* perovskite-structured SrTiO₃, (110) film clamped to the lattice of CaRuO3, space group Imm2, pseudocubic axes a ≤ b, single domain at 0 K and fixed strain: DFT-PBEsol (remark: the same calculation in r2SCAN+rVV10 missed its lab check; functionals disagree over twofold along one direction; functionals disagree on whether it's polar; the cell is polar, so this may be a frozen ferroelectric's response; omits the quantum motion that keeps real SrTiO3 non-polar) static relative permittivity ε_r (lowest principal value) 125, middle eigenvalue of ε_static 332, largest principal zero-frequency dielectric constant 467
* gaseous AlCl(NMe2)2, name: chlorobis(dimethylamido)aluminium: ωB97M-V//ωB97X-D3(BJ) Al 3p weight in the excess-electron MO of the relaxed anion 42 %, Al 3s weight in the excess-electron MO of the relaxed anion 26 %, N 2p weight in the excess-electron MO of the relaxed anion 10 %, Cl 3p weight in the excess-electron MO of the relaxed anion 6 %, proportion of the additional electron's orbital in the relaxed negative ion not described by the free atoms' occupied shells 8 %, excess-electron orbital RMS radius (optimised anion) 2.2 Å
* interface between fcc Ir(111) and MnP-type PtSi(010), written bottom/top, 15:3 surface unit cells matched, mismatch strain up to 2.9%, each crystal twisted by 4° from the previous one (close-packed rows): RPBE (remark: the same calculation in r2SCAN missed its lab check; an idealized interface) adhesion work of PtSi atop Ir 2.91 J/m^2
* clean (101̄0)-oriented slab of wurtzite ZnO, reaction Zn(SCH3)* + CH3SH(g) → Zn(SCH3)2* + H* (on O) at a top Zn atom (originally bonded to 3 O), 1.34 nm² supercell: r²SCAN+rVV10 (remark: not checked against measurements; a state may be metastable) reaction energy for uptake of the ligand -1.82 eV
* amorphous InGaZnO4 with 6.9 OH per nm², C atom (in C6H15O3Si; bonded to 3 H and C; one of 3 alike) of the adsorbed product of the step O-H* + Si(OEt)4 → O-Si(OEt)3* + EtOH, coverage 0.86 per nm²: r²SCAN ΔSCF on r²SCAN+rVV10 geometries (remark: its lab check passed, but had no case like this; one small patch, and a learned potential made the glass; the surface is metastable, as it has a lower form; the product may have lower forms) C 1s BE (vs. E_vac of the adsorbate-free surface, one-point calibration to experiment) 289.72 eV
* Sc₂O₃ glass, reaction Sc-O + H2O → Sc-OH + H-O of one molecule with one Sc-O bond, single representative site, r(Sc–O) = 2.04 Å, 5 O on the attacked Sc, 4 Sc on the leaving O, angles to the bond 88°/89°/134°: rev-vdW-DF2 on r²SCAN+rVV10 geometries (remark: the same calculation in r2SCAN+rVV10 missed its lab check on reaction energies; a learned potential made the glass; other bonds change too; the search is unsure in glasses with a metal; the molecule falls apart with no barrier; the attacked bond doesn't fully break) reaction energy relative to the gas-phase molecule and the pristine glass (negative = exothermic) 0.83 eV
* bare Cu(111), S atom (bonded to H and C, and to Cu of the surface) of intact adsorbed PhSH, coverage 1.14 per nm²: RPBE ΔSCF on r²SCAN+rVV10 geometries (remark: not checked against measurements) core-level S 2p3/2 binding-energy shift (relative to S bonded to H and C in gaseous PhSH, after adding the adsorbate-free surface's work function) -0.80 eV
* sinoite (Si₂N₂O), Va(Si)–Va(N) center, charge 0, spin 1/2, about C1 symmetry, nucleus: O with 2 Si at 1.66 Å, 3.0 Å from the atom with the most spin: PBEsol on HSE06 geometries Fermi contact hyperfine coupling a_iso of ¹⁷O -7.20 MHz, b(¹⁷O) in A∥ = a + 2b -2.33 MHz, ¹⁷O C_Q -5.26 MHz, Voronoi atomic spin population ρ 0.015 electrons
* the gas-phase dissociative ionization e⁻ + LaH → La⁺ + H + 2 e⁻: PBE0-D3(BJ)//ωB97X-D3(BJ) (remark: not checked against measurements; an atom's spin-orbit lowering may be too small) 0 K thermochemical threshold energy 8.11 eV
* gaseous RhCp(CO)(py), name: carbonyl(cyclopentadienyl)(pyridine)rhodium: PBE0-D3(BJ)//ωB97X-D3(BJ) (remark: not checked against measurements) vertical IE 6.15 eV, adiabatic ionization potential 5.95 eV, vertical electron affinity (VEA) 0.15 eV, electron affinity (adiabatic) 0.48 eV, vertical detachment energy of the anion 0.57 eV
* gas-phase reaction Si(CH3)3(OCH(CH2N(CH3)2)(CH3)) → CH3N(CH3)CH2C(CH3)O + SiH(CH3)3: r²SCAN-D4//PBE0-D3(BJ) (remark: the same calculation in ωB97M-V missed its lab check on main-group barriers) one-step enthalpy of activation, 298 K 271.0 kJ mol⁻¹
* In₂O₃ in the amorphous phase, O atom (bonded to 3 In; 3.13 Å from the defect) at interstitial H (charge -1; as a hydroxyl; nearest metals In at 2.3 Å, In at 2.6 Å, In at 2.7 Å, In at 2.8 Å and In at 3.0 Å): HSE06 on r²SCAN geometries (remark: such values missed their lab check; a learned potential made the glass; it may ionize in a larger cell; metals trap two of the electrons, and in HSE06 such forms are almost never as stable as charge +1; includes a lasting rearrangement of the glass) ¹⁷O quadrupole coupling C_Q (eQV_zz/h) 4.96 MHz